Calculated properties

hexagonal Ga$_{3}$Ir$_{2}$RuSc$_{3}$ [No. 189] by MS-PBEl (remark: doubtful) → density of electronic states g(E) within roughly 0.2 eV on either side of the Fermi level 0.749 states/eV per atom
Fe7Al2 [P-3m1] by BEEF-vdW → density of electronic states g(E) within roughly 0.2 eV on either side of the Fermi level 0.786 states/eV per atom, spin polarization around the Fermi energy -25.43 %, largest local spin magnetic moment μ$_{spin}$ 2.325 μ_B
cubic Sb$_{4}$Si$_{3}$ [No. 215] by WC → density of electronic states g(E) within roughly 0.2 eV on either side of the Fermi level 0.173 states/eV per atom
In4AlN4Sb [R3m], -2% biaxial strain in the (0001) plane by PBEsol → density of electronic states g(E) within roughly 0.2 eV on either side of the Fermi level 0.159 states/eV per atom, energy difference ΔE with respect to the unstrained lattice 9.690 meV per atom, ⟨σ$_{∥}$⟩ (tension positive) -4.422 GPa
tetragonal Cu$_{3}$Ti$_{2}$ [No. 139], (001) plane strained biaxially by +0.5% by r2SCAN → density of electronic states g(E) within roughly 0.2 eV on either side of the Fermi level 0.541 states/eV per atom, spin polarization around the Fermi energy -17.56 %, largest local spin magnetic moment μ$_{spin}$ 0.512 μ_B
tetragonal CoGe$_{2}$V [No. 129], (001) plane strained biaxially by -1% by MS1 → density of electronic states g(E) within roughly 0.2 eV on either side of the Fermi level 0.645 states/eV per atom
monoclinic Hf$_{2}$SSe$_{5}$ [No. 6], in the unit cell of Ti$_{2}$Se$_{5}$S by rev-vdW-DF2 → density of electronic states g(E) within roughly 0.2 eV on either side of the Fermi level 0.183 states/eV per atom
TaNbNi [Fmmm] by PBEsol → density of electronic states g(E) within roughly 0.2 eV on either side of the Fermi level 1.081 states/eV per atom, shear modulus (VRH average) 76.71 GPa, Hill-averaged Young's modulus 206.3 GPa, VRH Poisson's ratio 0.344, longitudinal sound velocity v$_{l}$ (polycrystalline) 5.174 km/s, aggregate shear-wave velocity V$_{S}$ 2.520 km/s